DFT results

compound	symmetry	system	theory	remark	result
monoclinic ZrO2	P21/c	(H_i–H_i) defect complex, charge +1, spin 1/2, about C1 symmetry, nucleus: O with 4 Zr at 2.15 to 2.27 Å, 3.87 Å from the atom with the most spin	DD-PBE0 on HSE06 geometries	this charge is never the stable one	a_iso(¹⁷O) -0.69 MHz; anisotropic ¹⁷O hyperfine coupling constant b (A∥ = a + 2b) -2.78 MHz; e²qQ/h for ¹⁷O -0.62 MHz; N↑ − N↓ in the atom's Voronoi cell 0.029 electrons
α-quartz SiO2	P3221	Al on Si's site next to C on Si's site, charge 0, spin 1/2, about C1 symmetry, nucleus: O with 1 Si at 1.66 Å, with the most spin	DD-PBE0 on HSE06 geometries	-	a_iso(¹⁷O) -49.3 MHz; anisotropic ¹⁷O hyperfine coupling constant b (A∥ = a + 2b) -137 MHz; e²qQ/h for ¹⁷O -16.0 MHz; N↑ − N↓ in the atom's Voronoi cell 0.952 electrons
HfZrO4	Pc	C on O's site next to a vacancy of O, polar orthorhombic phase, Hf and Zr in alternate (001) planes, charge +1, spin 1/2, on the O site with 2 Hf and 2 Zr at a mean 2.19 Å and the O site with 2 Hf and 2 Zr at a mean 2.19 Å, about C1 symmetry, nucleus: O with 2 Hf at 2.04 to 2.13 Å and 1 Zr at 2.14 Å, 2.84 Å from the atom with the most spin	HSE06 hybrid DFT	this charge is never the stable one	a_iso(¹⁷O) -8.93 MHz; anisotropic ¹⁷O hyperfine coupling constant b (A∥ = a + 2b) -5.60 MHz; e²qQ/h for ¹⁷O 1.53 MHz; asymmetry parameter of the electric-field-gradient (EFG) tensor 0.34; N↑ − N↓ in the atom's Voronoi cell 0.038 electrons; local s-channel spin population (PAW-sphere projection) 0.001 electrons
θ-Al2O3	C2/m	v_Al, charge +1, spin 1, on the Al site with 4 O at a mean 1.77 Å, about C1 symmetry, nucleus: O with 1 O at 1.32 Å and 1 Al at 1.90 Å, 5.46 Å from the atom with the most spin	HSE06 hybrid DFT	the state is in doubt	a_iso(¹⁷O) -18.4 MHz; anisotropic ¹⁷O hyperfine coupling constant b (A∥ = a + 2b) -32.1 MHz; e²qQ/h for ¹⁷O -14.5 MHz; asymmetry parameter of the electric-field-gradient (EFG) tensor 0.57; N↑ − N↓ in the atom's Voronoi cell 0.353 electrons; local s-channel spin population (PAW-sphere projection) 0.007 electrons
h-BN	-	O_N, at the measured lattice, charge 0, spin 1/2, about Cs symmetry, nucleus: O with 3 B at 1.44 to 1.61 Å, part of the defect, 1.61 Å from the atom with the most spin	r²SCAN on HSE06 geometries	in a test radical the isotropic part was over 25% off the all-electron value	a_iso(¹⁷O) -86.5 MHz; anisotropic ¹⁷O hyperfine coupling constant b (A∥ = a + 2b) -5.55 MHz
monoclinic HfO2	P21/c	Mo_i, charge +2, spin 1, about Ci symmetry, nucleus: O with 4 Hf at 2.16 to 2.30 Å, 3.12 Å from the atom with the most spin, mean of 2 alike	r²SCAN on HSE06 geometries	the ground state is unsure; in a test radical the isotropic part was over 25% off the all-electron value	a_iso(¹⁷O) -3.97 MHz; anisotropic ¹⁷O hyperfine coupling constant b (A∥ = a + 2b) -1.68 MHz
cubic Y2O3	Ia-3	interstitial O, charge -1, spin 1/2, about C1 symmetry, nucleus: O with 4 Y at 2.26 to 2.46 Å and 1 O at 2.29 Å, part of the defect and with the most spin	PBEsol on HSE06 geometries	this charge is never the stable one	a_iso(¹⁷O) -28.4 MHz; anisotropic ¹⁷O hyperfine coupling constant b (A∥ = a + 2b) -81.4 MHz; e²qQ/h for ¹⁷O -9.69 MHz; N↑ − N↓ in the atom's Voronoi cell 0.536 electrons
InGaZnO4	P2/m	(O_i–Hf_In) defect complex, Ga and Zn ordered in rows, charge +2, spin 1/2, on the In site with 6 O at a mean 2.19 Å, about Cs symmetry, nucleus: O with 1 Zn at 2.03 Å, 1 Hf at 2.17 Å and 2 In at 2.17 to 2.19 Å, 2.67 Å from the atom with the most spin, mean of 2 alike	HSE06 hybrid DFT	-	a_iso(¹⁷O) -4.18 MHz; anisotropic ¹⁷O hyperfine coupling constant b (A∥ = a + 2b) -2.99 MHz; N↑ − N↓ in the atom's Voronoi cell 0.016 electrons; local s-channel spin population (PAW-sphere projection) 0.001 electrons; p contribution to the site's PAW-sphere spin magnetisation 0.014 electrons